Simulation summary

DFT-r2SCAN run on tetragonal Zn2HfO4 (space group P4122), neutral O vacancy (V_O) finished: total magnetic moment change ΔM upon vacancy formation = 0.00 μB
r²SCAN+rVV10 run on rhombohedral Bi2Te3 (space group R-3m), neutral Te vacancy (V_Te) finished: total magnetic moment change ΔM upon vacancy formation = 0.00 μB
DFT-r2SCAN run on CuPS (space group Pnma), neutral Cu vacancy finished: total magnetic moment change ΔM upon vacancy formation = 0.00 μB
DFT-r2SCAN run on GaSiO3 (space group P-31m), neutral Si vacancy finished: total magnetic moment change ΔM upon vacancy formation = 3.95 μB
r²SCAN+U run on rhombohedral Mg3Ni3MnO8 (space group R-3m), neutral Ni vacancy (V_Ni) finished: total magnetic moment change ΔM upon vacancy formation = -4 μB
DFT-r2SCAN run on spinel MgIn2O4 (space group Fd-3m), neutral O vacancy finished: total magnetic moment change ΔM upon vacancy formation = 0.00 μB
DFT-r2SCAN run on Sr3N2 (space group Ia-3), neutral N vacancy finished: total magnetic moment change ΔM upon vacancy formation = 0.00 μB
DFT-r2SCAN run on rhombohedral Ti4Rh3 (space group R-3), neutral Rh vacancy (V_Rh) finished: total magnetic moment change ΔM upon vacancy formation = 0.00 μB
DFT-HSE06 run on cubic Mg3ZnSe4 (space group P-43m), neutral Se vacancy (V_Se) finished: total magnetic moment change ΔM upon vacancy formation = 0.00 μB
r²SCAN+rVV10 run on triclinic AgCuCdSiTeSe3 (space group P1), neutral Cu vacancy (V_Cu) finished: total magnetic moment change ΔM upon vacancy formation = 0.00 μB
DFT-r2SCAN run on orthorhombic KV4O10 (space group Cmcm), neutral O vacancy (Vac_O) finished: total magnetic moment change ΔM upon vacancy formation = 0.93 μB
r²SCAN+rVV10 run on monoclinic CuAlTeS (space group Cc), neutral S vacancy (V_S) finished: total magnetic moment change ΔM upon vacancy formation = 0.00 μB
DFT-r2SCAN run on NiCr2O4 (space group I41md), neutral Cr vacancy finished: total magnetic moment change ΔM upon vacancy formation = 2 μB
DFT-r2SCAN run on beta-KBiS2, neutral Bi vacancy (V_Bi) finished: total magnetic moment change ΔM upon vacancy formation = 1 μB
r²SCAN+U run on tetragonal Sr2MnNbO6 (space group I4/m), neutral Mn vacancy (V_Mn) finished: total magnetic moment change ΔM upon vacancy formation = 5 μB
r²SCAN+rVV10 run on orthorhombic LiHg2AlTe4 (space group Pmn21), neutral Hg vacancy (V_Hg) finished: total magnetic moment change ΔM upon vacancy formation = 0.00 μB